First-principles data

formula, space group, system, functional, lowest optical phonon at the zone centre (negative if imaginary) [cm⁻¹]
hafnium tin sulfide (HfSn3S8), "R-3m, #166", -, MACE-MPA-0 (machine-learned potential), 52.27
AlBe3Bi2P, "P-6m2, #187", -, PET-MAD-S 1.6 (machine-learned potential), -192.6
GeSi2, "Imm2, #44", at p = 0.5 GPa, Tersoff (force field), 153.2
SnP3, R-3m, +3% uniaxial strain along [0001], PET-OMat-S (machine-learned potential), 72.84
indium oxyfluoride, "Fddd, #70", +2.25% shear deformation between [100] and [010], PET-OMat-S (machine-learned potential), -27.59
lanthanum trihydride, "Fm-3m, #225", "uniaxial [110] strain of +1%, laterally clamped", revPBE, 226.3
Al2As3Ga2P, "P-4m2, #115", -1% (001) biaxial strain, DFT-PBEsol, 68.52
AsFeMoP, "P3m1, #156", -, MACE-MPA-0 (machine-learned potential), 150.1
ordered ZnS0.5Se0.5, "P3m1, #156", -, DFT-PBEsol, 59.58
tungsten ditelluride, -, 2D form, optB88-vdW, 117.8
cadmium copper vanadium oxide (CdCuV2O7), "C2, #5", -, SevenNet-l3i5 (machine-learned potential), -39.36
zirconium nitride, "P63/mmc, #194", lattice fixed to that of NbN, DFT-PBE, 208.0